DFT results

| Crystal | Space group | Case | Theory | Volume per atom [Å³ per atom] |
|---|---|---|---|---|
| TaAl2 | #180 | at 4 GPa | EAM (force field) | 16.9 |